First-principles data

ordered W0.75Mo0.25O3 [P4], Ta at the W position (TaW) (site 1 of 3), sublattice concentration 1/6
functional: PBEsol
a-axis length: 5.343 Å
cell parameter along the c axis: 7.878 Å
average distance from the dopant site to its 5 nearest neighbors: 1.935 Å
ΔV/V (per-atom volumes): 4.354 %

Ag2PdP2O7 [C2/c], F substituting for O (site 2 of 4), 1 in 14
functional: PBE
a-axis length: 16.75 Å
cell length b: 5.744 Å
cell parameter along the c axis: 8.854 Å
average distance from the dopant site to its 2 nearest neighbors: 1.850 Å
ΔV/V (per-atom volumes): 3.838 %

MgPbSSe [R3m]
functional: PBE
a-axis length: 4.035 Å
cell parameter along the c axis: 20.30 Å

MoS2, sheet, under +1.2% of biaxial strain in its plane
functional: PBEsol
a-axis length: 3.177 Å
vertical height h between the lowest and highest atoms: 3.094 Å

Na2BrF [P4/mmm]
functional: PBE
a-axis length: 3.935 Å
cell parameter along the c axis: 5.490 Å

Zr2NbMoC4 [P-1], N at the C position (NC) (next to 2 Mo, 1 Nb and 3 Zr), sublattice concentration 1/16
functional: PBE
a-axis length: 3.224 Å
cell length b: 5.556 Å
cell parameter along the c axis: 5.594 Å
average distance from the dopant site to its 6 nearest neighbors: 2.331 Å
ΔV/V (per-atom volumes): 0.023 %

GeSb2Se2Te2, nanosheet
functional: r2SCAN
a-axis length: 4.118 Å
vertical height h between the lowest and highest atoms: 10.80 Å

AlSb, (110) film, about 9 Å thick
functional: r2SCAN
a-axis length: 4.372 Å
cell length b: 6.183 Å
⟨d_NN⟩: 2.658 Å
vertical height h between the lowest and highest atoms: 7.112 Å

ordered In0.5Ga1.5O3 [Cm]
functional: PBEsol
remark: doubtful
a-axis length: 11.46 Å
cell parameter along the c axis: 6.749 Å

PtOSe [P3m1]
functional: rVV10
a-axis length: 3.519 Å
cell parameter along the c axis: 4.413 Å
crystallographic density D_x: 10.18 g/cm3
⟨d_NN⟩: 2.326 Å
mean bond length at the Se site for 3-fold coordination: 2.436 Å

hexagonal trirubidium antimonide
functional: PBEsol
a-axis length: 6.289 Å
cell parameter along the c axis: 11.13 Å
experiment: a = 6.283, c = 11.18 Å (Na3As type)

Sb2Se2Te [R-3m]
functional: PBE+D3(BJ)
a-axis length: 4.102 Å
cell parameter along the c axis: 28.54 Å
crystallographic density D_x: 6.337 g/cm3
⟨d_NN⟩: 2.876 Å
average interlayer distance d: 9.512 Å
experiment: a = 4.115 Å (tetradymite type)

double perovskite caesium silver indium bromide, Se at the Br position (SeBr), with 8.33% selenium
functional: PBEsol
a-axis length: 10.91 Å
average distance from the dopant site to its 2 nearest neighbors: 2.613 Å
ΔV/V (per-atom volumes): -0.194 %

ordered CdS0.5Se0.5 [P3m1]
functional: PBEsol
a-axis length: 4.215 Å
cell parameter along the c axis: 6.884 Å
crystallographic density D_x: 5.265 g/cm3
⟨d_NN⟩: 2.555 Å
shortest nearest-neighbor distance: 2.527 Å

SnO2 (tin(IV) oxide) [P42/nmc]
functional: PBE
a-axis length: 3.593 Å
cell parameter along the c axis: 5.532 Å
crystallographic density D_x: 7.009 g/cm3
⟨d_NN⟩: 2.045 Å
shortest nearest-neighbor distance: 2.045 Å
experiment: SnO2 (tetragonal, hexagonal or orthorhombic): density 6.95 g/cm³

Si5C [I-4m2]
functional: PBEsol
a-axis length: 3.567 Å
cell parameter along the c axis: 15.40 Å

InGa2Al2Sb5 [R3m]
functional: PBEsol
a-axis length: 4.396 Å
cell parameter along the c axis: 53.89 Å
crystallographic density D_x: 5.064 g/cm3
⟨d_NN⟩: 2.672 Å
shortest nearest-neighbor distance: 2.639 Å

TaWN2 [P3m1]
functional: LDA
a-axis length: 3.018 Å
cell parameter along the c axis: 6.130 Å
crystallographic density D_x: 13.49 g/cm3
⟨d_NN⟩: 1.957 Å
shortest nearest-neighbor distance: 1.943 Å

CaCo2O4 [Cmcm], H substituting for O (next to 4 Co), 1 in 24
functional: LDA
a-axis length: 2.905 Å
cell length b: 9.283 Å
cell parameter along the c axis: 9.368 Å
average distance from the dopant site to its 4 nearest neighbors: 2.022 Å
ΔV/V (per-atom volumes): 0.029 %

ordered Hf0.75Zr0.25S2 [P-3m1], Y at the Hf position (YHf) (site 1 of 2), sublattice concentration 1/9
functional: rVV10
a-axis length: 3.704 Å
cell parameter along the c axis: 23.14 Å
average distance from the dopant site to its 6 nearest neighbors: 2.705 Å
ΔV/V (per-atom volumes): 0.497 %

CdBiGaS4 [C2]
functional: PBEsol
a-axis length: 7.781 Å
cell length b: 11.70 Å
cell parameter along the c axis: 5.502 Å
crystallographic density D_x: 4.870 g/cm3
⟨d_NN⟩: 2.399 Å
mean bond length at the Bi site for 4-fold coordination: 2.706 Å

Na2ZnSe2 [Ibam], N at the Se position (NSe), with 25% nitrogen
functional: PBE
a-axis length: 6.442 Å
cell length b: 11.44 Å
cell parameter along the c axis: 5.981 Å
average distance from the dopant site to its 2 nearest neighbors: 1.997 Å
ΔV/V (per-atom volumes): -9.965 %

ordered TiPtGe0.75Si0.25 [Amm2], Sc at the Ti position (ScTi) (site 2 of 3), sublattice concentration 1/8
functional: PBEsol
a-axis length: 4.187 Å
cell length b: 8.380 Å
cell parameter along the c axis: 11.86 Å
average distance from the dopant site to its 4 nearest neighbors: 2.618 Å
ΔV/V (per-atom volumes): 1.228 %

VS2 (vanadium(IV) sulfide) [R-3m]
functional: PBE+D3(BJ)
a-axis length: 3.128 Å
cell parameter along the c axis: 17.48 Å
crystallographic density D_x: 3.871 g/cm3
⟨d_NN⟩: 2.332 Å
average interlayer distance d: 5.825 Å